Computed values

| compound | space group | case | method | remark | result |
|---|---|---|---|---|---|
| LaCo2BiO6 | R32 | on the lattice of LaTi2BiO6 | DFT-PBEsol | - | N(E) within ~0.2 eV of E_F 0.887 states/eV per atom; spin polarisation near the Fermi level -66.45 %; largest atomic spin magnetic moment 1.350 Bohr magnetons |
| CdPbSe3Sn | I4mm | at 2 GPa | DFT-PBE | doubtful | N(E) within ~0.2 eV of E_F 0.073 states/eV per atom |
| Cd2HgTe3 | I-4m2 | - | Stillinger-Weber (force field) | without LO-TO splitting | highest phonon wavenumber at q = 0 (without LO–TO splitting) 199 cm^-1 |
| O6Si2Ti | C222 | -0.8% uniaxial strain along [010] | HSEsol | - | calculated minimum direct band gap 5.945 eV |